- La5Bi4Sb [I4/m]: r²SCAN+rVV10 cell volume per atom 36.0 Å³/atom
- monoclinic Zr2NpK2S6 [C2/m, no. 12]: HSE06 calculated energy gap 0.00 eV
- tetragonal Ga2Ni9As [P4/mmm, no. 123]: r2SCAN calculated energy gap 0.00 eV
- rhombohedral CoSiB2O6 [R-3, no. 148]: r²SCAN+U average Bader charge of Co 1.47 e, average Bader charge of Si 3.35 e, average Bader charge of B 2.43 e, average Bader charge of O -1.61 e
- tetragonal ReNb3Ta4 [P4/mmm, no. 123]: r2SCAN volume-specific absorption cross-section σ_abs/V of a small sphere in H₂O (400–700 nm) 13 μm²/μm³, volume-specific absorption cross-section σ_abs/V of a small sphere in H₂O (700–1350 nm) 5.3 μm²/μm³
- monoclinic PuNaK2F6 [P2_1/c, no. 14]: r²SCAN+U local magnetic moment on Pu 4.37 μB
- monoclinic AlBi2S4Cl [C2/m, no. 12]: r²SCAN+rVV10 ΔH_f -0.84 eV/atom
- orthorhombic Zn2Au9MgCa2 [C222, no. 21]: r2SCAN R at λ = 450 nm 63 %, R at λ = 550 nm 71 %, R at λ = 633 nm 70 %, R at λ = 650 nm 69 %
- tetragonal PtTiHf2 [P4/mmm, no. 123]: r2SCAN real part of the dielectric function at 633 nm -5.2, Im(ε) at 633 nm 25
- YbMgSi [Pnma]: r2SCAN (remark: metallic, and in good metals electrons carry most of the heat) bulk-to-shear modulus ratio 1.31, longitudinal acoustic velocity 4.51 km s⁻¹, shear-wave speed c_s 2.77 km s⁻¹, v_m 3.06 km s⁻¹, Debye temperature T_D 326 K, minimum lattice thermal conductivity κ_min 0.72 W/(m·K)
- Li2SrPH [Cmcm]: r2SCAN splitting of the top two valence bands 0.00 eV
- monoclinic CrYTlCl6 [C2, no. 5]: r²SCAN+U+rVV10 local magnetic moment on Cr 3.46 μB